Calculations on EuS in Pm$\bar{3}$m, #221 with r2SCAN yield a DOS at the Fermi level of 0.26 per eV per atom. With r2SCAN, we obtain for Bi$_{4}$Pd$_{5}$ in C2/m, #12 a reflectivity at 450 nm of 59 %, a reflectivity at 550 nm of 62 %, a reflectivity at 633 nm of 63 % and a reflectivity at 650 nm of 63 %. With r2SCAN+rVV10, we obtain for Ba$_{2}$HfSe$_{4}$ in P2$_{1}$/m, #11 a mean atomic volume of 33 Å^3/atom. With r2SCAN, we obtain for Ag$_{3}$SnSr in Cm, #8 an ε$_{2}$^inter(0.5 eV) of 20, an ε$_{2}$^inter(0.75 eV) of 30, an ε$_{2}$^inter(1 eV) of 27, an ε$_{2}$^inter(1.25 eV) of 23, an ε$_{2}$^inter(1.5 eV) of 22 and an ε$_{2}$^inter(2 eV) of 25. With r2SCAN, we obtain for CaZn5 in Cmcm a ħω_p (intraband, unscreened) of 4.73 eV, a lowest bare plasma energy over all polarisations of 4.35 eV, a first (lowest) plasmon energy of 11.33 eV, a localised surface plasmon Q factor (−ε$_{1}$/ε$_{2}$) for 633 nm light of 0.04, a solar absorptance at zero transmittance of 35 % and a visible light transmittance of a 10 nm film of 16 %. With r2SCAN+rVV10, we obtain for Br$_{2}$CaCuO$_{2}$Sr in I4mm, #107 a mean atomic volume of 19 Å^3/atom. With r2SCAN+rVV10 shifted to the HSE06 gap, we obtain for C15H20O4S in P-1 a refractive index n at 18° from [100] (λ = 589 nm) of 1.59, a n(589 nm) at 51° from the b axis of 1.73 and a n(589 nm) at 36° from c of 1.76. With r2SCAN+U, we obtain for RbYMnWO6 in P21 a mean atomic volume of 14 Å^3/atom. Calculations on (NH$_{4}$)$_{3}$KCu$_{2}$Cl$_{8}$·4H$_{2}$O in P$\bar{4}$, #81 with r2SCAN+rVV10 yield a theoretical minimum vertical gap between the valence and conduction bands of 1.69 eV. With HSE06, we obtain for Bi$_{3}$CaO$_{14}$Ru$_{4}$ in C2, #5 a theoretical band gap of 0.0 eV. Calculations on CsRbSiTe3 in C2/m with r2SCAN+rVV10 yield a per-atom electron population of the occupied Cs(5p) states of 6.0, an occupied Cs 5p band centre relative to the VBM of -8.24 eV, a per-atom electron population of the occupied Rb(4p) states of 6.0, an occupied Rb 4p band centre relative to the VBM of -10.94 eV, a per-atom electron population of the occupied Si(3p) states of 2.5 and a per-atom electron population of the occupied Te(5s) states of 1.8. Calculations on Ca$_{2}$Ge$_{2}$Ni$_{2}$Rh in Pmma, #51 with r2SCAN yield a distance between the nearest nickel and germanium atoms of 2.37 Å, a distance between the nearest rhodium and germanium atoms of 2.51 Å, a distance between the nearest calcium and nickel atoms of 2.77 Å and a distance between the nearest calcium and germanium atoms of 3.05 Å. Calculations on Ge$_{2}$IrY$_{2}$ in P4/mbm, #127 with r2SCAN yield a ħω_p of 3.25 eV, a v$_{F}$,rms of 4.18 ×10⁵ m/s, a product of resistivity and mean free path of 20.2 ×10⁻¹⁶ Ω m², a minimum plasma frequency of 3.16 eV, an ω$_{p}$,max of 3.41 eV and a product of resistivity and electron mean free path along the most favourable axis of 17.7 ×10⁻¹⁶ Ω m². With r2SCAN, we obtain for Hf3Ti4As4 in Immm an ε$_{2}$^inter(3 eV) of 13 and an ε$_{2}$^inter(5 eV) of 9.8. Calculations on BiO$_{6}$TeTi in P$\bar{3}$1c, #163 with r2SCAN yield an elastic shear modulus of 61.0 GPa, a Young's modulus (Y) of 160 GPa, a Poisson's ratio σ of 0.31, a ρ of 6.63 g/cm^3, a B of 132 GPa and a universal anisotropy index (5G_V/G$_{R}$ + K$_{V}$/K$_{R}$ − 6) of 0.69. With r2SCAN+rVV10, we obtain for GaPSbSr$_{2}$ in P2$_{1}$/m, #11 a λ at the reflectance dip of 580 nm and a minimum reflectance of the dip of 28 %. Calculations on HfNa$_{2}$O$_{12}$Te$_{3}$ in R$\bar{3}$m, #166 with r2SCAN yield a Hf quadrupolar coupling magnitude of 716 MHz, a highest Hf NQR frequency of 153 MHz, a V$_{zz}$(Te) of -16.2 ×10²¹ V/m² and an EFG asymmetry parameter η at the Te site of 0.38. Calculations on the 121Sb Mössbauer spectrum of Cs2SrPbSb2 in Ibam with r2SCAN+rVV10 yield an isomer shift at Sb nuclei (InSb standard) of 0.21 mm/s, a Sb quadrupole coupling constant of 7.80 mm/s, a V$_{zz}$(Sb) of 17.8 ×10²¹ V/m² and an EFG asymmetry parameter η at the Sb site of 0.97. With r2SCAN+rVV10, we obtain for NaGeI3 in P21/m a mean atomic volume of 35 Å^3/atom. Calculations on ZnSn4 in I4/mmm with r2SCAN (remark: metallic, and in good metals electrons carry most of the heat) yield a Pugh's ratio B/G of 5.50, a longitudinal wave velocity of 3.11 km s⁻¹, a shear-wave speed c$_{s}$ of 1.19 km s⁻¹, a mean acoustic wave velocity of 1.35 km s⁻¹, a Debye temperature T$_{D}$ of 135 K and a κ$_{ph}$,min of 0.34 W m⁻¹ K⁻¹. Calculations on Zr2NbPd9 in P4/mmm with r2SCAN yield a ρ × λ (worst axis) of 40.7 ×10⁻¹⁶ Ω m² and a degree of transport spin polarisation of 25 %. With r2SCAN+U, we obtain for Ge$_{2}$O$_{7}$VYb in P1, #1 an E$_{hull}$ of 38 meV per atom, a ρ of 5.87 g/cm^3 and a formation energy with SOC of -2.449 eV/atom. With r2SCAN, we obtain for clinobarylite (BaBe$_{2}$O$_{7}$Si$_{2}$) an electron DOS mass m$_{de}$ of 0.45 m_e, an effective density of states for electrons at T = 300 K of 7.7e+18 cm^-3, a ΔE to next CB of 0.74 eV, a m$_{h}$* of 6.2 m_e, a hole density-of-states effective mass of 11 m_e and a N$_{v}$ at 300 K of 9.1e+20 cm^-3. With r2SCAN, we obtain for Pt$_{6}$Rh$_{5}$W in Immm, #71 a N(E$_{F}$) with SOC of 1.09 per eV per atom and a cohesive energy with SOC of 5.53 eV/atom. Calculations on Al$_{12}$FeHf$_{3}$ in P4/mmm, #123 with r2SCAN yield a Fe spin moment magnitude (with SOC) of 2.06 Bohr magnetons. With r2SCAN, we obtain for Al$_{5}$Sr$_{3}$ in P6$_{3}$/mmc, #194 a ħω_p (intraband, unscreened) of 3.22 eV, a lowest bare plasma energy over all polarisations of 3.16 eV, a first (lowest) plasmon energy of 11.69 eV, a localised surface plasmon Q factor (−ε$_{1}$/ε$_{2}$) for 633 nm light of 0.02, a solar absorptance at zero transmittance of 44 % and a visible light transmittance of a 10 nm film of 24 %. Calculations on Nb6RhPt in Pm-3 with r2SCAN yield a bulk modulus B$_{0}$ of 215 GPa. With r2SCAN, we obtain for As$_{4}$La$_{3}$Pd$_{7}$ in C2/m, #12 a mean atomic volume of 20 Å^3/atom. Calculations on Ca$_{2}$Se$_{3}$Y in P$\bar{3}$m1, #164 with r2SCAN+rVV10 yield a volume-normalized absorption cross section of a small nanosphere in water (400–700 nm) of 5.1 μm²/μm³ and a volume-normalized absorption cross section of a small nanosphere in water (700–1350 nm) of 27 μm²/μm³. With r2SCAN, we obtain for Cu$_{2}$PdSr in Pmmn, #59 a mean Bader atomic volume of strontium of 20.3 Å3, a mean Bader atomic volume of palladium of 25.5 Å3 and a mean Bader atomic volume of copper of 17.4 Å3. With r2SCAN, we obtain for Pt$_{2}$Sr$_{13}$ in P$\bar{1}$, #2 an elastic shear modulus of 8.6 GPa, a Young's modulus (Y) of 21.4 GPa, a Poisson's ratio σ of 0.25, a ρ of 3.41 g/cm^3, a B of 14.2 GPa and a universal anisotropy index (5G_V/G$_{R}$ + K$_{V}$/K$_{R}$ − 6) of 0.67. With r2SCAN+U, we obtain for Li$_{4}$MnO$_{6}$Ta in C2, #5 an average QTAIM charge of Li of 0.90 e, an average QTAIM charge of Mn of 1.79 e, an average QTAIM charge of Ta of 2.95 e and an average QTAIM charge of O of -1.39 e.